With OFR2, we obtain for the (0 0 1) SnZn5Ca6 surface [Immm, #71] (thickness t = 7.7 Å) (remark: doubtful: it includes the strain energy of another functional's geometry) a specific surface energy of 0.76 J/m².

With PBE0, we obtain for an indium-on-tin substitution in β-SnWO4 (1 out of 4) (remark: doubtful) a calculated largest gap near EF of 2.300 eV. When undoped SnWO4 (β, P213) is measured, the optical gap is 2.91 eV (powder, microcubes).

Calculations on SnGeBi2Te5 [R3m, #160] with r2SCAN+rVV10 yield a calculated largest gap near EF of 0.348 eV and a calculated ε(lowest unoccupied) − ε(highest occupied) of 0.348 eV.

Calculations on the (1 0 0) ZnRh3Hf4 surface [I4/mmm, #139] (thickness t = 6.9 Å) with r2SCAN (remark: doubtful: the cells may differ in a second way, such as a distortion that only some of them made, so their differences needn't come from the stated change) yield a specific surface energy of 1.64 J/m².